crystal & space group & theory & magnetic moment per atom [μB/atom] \\
\hline
Pb2HgO2(SO4) & P-1 & r2SCAN & 0.00 \\